DFT results

According to PBEsol, the band of the Ge-H stretch of GeH bonded to B, Ge and two Si (one mode per cell) at the reacting site after the step BH3(g) + H* → BH2* + H2(g) (at a surface Ge atom next to Ge) on hydrogen-covered 2×1 silicon (001) surface (A_cell = 2.4 nm²) (remark: not checked against measurements; the product may have lower forms) has an infrared intensity (per cell, field normal to the surface) of 11 km/mol.